Within optB88-vdW, CsIrTe₂ [P6₃/mmc] is found to have a bulk modulus K of 48 GPa.

Within optB88-vdW, Ti₃Te₂ [I4/mmm] is found to have an electronic density of states near the Fermi level (within about 0.4 eV) of 0.877 states/eV per atom.